Simulation summary

We ran r2SCAN+SOC on neutral antisite Hf on the Zr sublattice in TiZrHf<sub>2</sub>N<sub>2</sub> (space group Amm2, #38) (24-atom cell) and found that its electronic density of states near the Fermi level (within about 0.4 eV) is 0.427 states/eV per atom.
We ran HSEsol on a Ga<sub>2</sub>Si<sub>2</sub>O<sub>7</sub>(010) slab (space group P2<sub>1</sub>/c, #14) (14.1 Å film) and found that its E<sub>vac</sub> − E<sub>VBM</sub> is 8.97 eV.
We ran HSE12s on AuV (space group P4/nmm, #129) and found that its electronic density of states near the Fermi level (within about 0.4 eV) is 0.677 states/eV per atom.
When 1T-HfSe<sub>2</sub> (space group P-3m1, #164) is calculated with PET-MAD-S 1.6+D3(BJ) (machine-learned potential), the ΔE<sub>f</sub> is -1.55 eV/atom.
When a Nb dopant on a Mo site in gamma-MoNa<sub>2</sub>O<sub>4</sub> (1 in 4) is calculated with r2SCAN+rVV10, the ΔE<sub>sub</sub> is 1.09 eV.
We ran DFT-LDA on the (100) surface of RhAs (space group Pnma) (14.1 Å film) and found that its electronic density of states near the Fermi level (within about 0.2 eV) is 0.580 states/eV per atom.
We ran r²SCAN on Al<sub>3</sub>Ga<sub>5</sub>N<sub>8</sub> (space group R3m, #160) and found that its lattice parameter a is 3.147 Å and its unit-cell edge length c is 61.70 Å.
We ran GGA-PBEsol on V<sub>2</sub>W<sub>2</sub>S<sub>7</sub>Se (space group P3m1, #156) and found that its electronic density of states near the Fermi level (within about 0.4 eV) is 0.272 states/eV per atom, its degree of spin polarisation around E<sub>F</sub> is -15.20 % and its highest spin magnetic moment among all atomic sites is 0.872 μ_B.